DFT results

The reaction Si3H8(g) + H* → Si2H5* + SiH4(g) (exchange with a surface group; the molecule's Si atom gives one of its own H atoms to the leaving group, and takes the surface's) at a surface Si atom that is rebonded to a step on H-passivated Si(001)-(2×1) with rebonded SB step edges (4.73 nm² cell) was studied in HSE06-D3(BJ)//r2SCAN+rVV10 (remark: not checked against measurements), where its ΔE_ads before reaction (negative if bound) equals -0.63 eV, its reaction energy from separated reactants to separated products equals -0.54 eV, its reaction energy from separated reactants to adsorbed products, before desorption equals -0.89 eV and its energy required to desorb the gaseous product equals 0.34 eV.

The reaction O-H* + SiH3(NEt2) → O-SiH3* + HNEt2 (first ligand exchange) on amorphous SiO2 with a surface OH concentration of 4.1 per nm² (1.45 nm² cell) was studied in ωB97M-V//r2SCAN+rVV10 (remark: not checked against measurements; one patch of a glass that a learned potential made), where its ΔE_ads before reaction (negative if bound) equals -1.09 eV, its reaction energy from separated reactants to separated products equals -0.69 eV, its overall reaction energy at the best site found, separated reactants to separated products equals -0.80 eV, its reaction energy from separated reactants to adsorbed products, before desorption equals -1.34 eV and its energy required to desorb the gaseous product equals 0.64 eV.

Within rev-vdW-DF2//r2SCAN+rVV10, the etch step F2(g) → F (on a further Si) + F (on its neighbour Ge and a further Si), with the surface's Ge-Si parted (the first reaction of F2 near the Ge-Ge back bond of (*Ge)2GeF2; once the site has reacted with 1 F2) on Si0.5Ge0.5(100)-(2×1), with one F on each dimer atom (1.22 nm² cell) (remark: not checked against measurements; one random arrangement of the alloy) is found to have an adsorption energy of the reactant in the initial state, negative when bound of -0.11 eV and an E(product) − E(separated reactants) of -5.65 eV.

Within HSE06-D3(BJ)//r2SCAN+rVV10, the reaction SiH2Cl2(g) + H* → SiH2Cl* + HCl(g) (exchange with a surface group; the two bonds swap partners) at a surface Si atom on hydrogen-covered 4H-SiC(0001) (0.98 nm² cell) (remark: not checked against measurements) is found to have a ΔE_ads before reaction (negative if bound) of -0.32 eV, a reaction energy from separated reactants to separated products of 0.84 eV, a reaction energy from separated reactants to adsorbed products, before desorption of 0.60 eV and an energy required to desorb the gaseous product of 0.25 eV.